r²SCAN gives PdPtAs₄(001) (P2₁/c) (slab thickness = 12.0 Å) a γ_surf of 1.1 J/m2.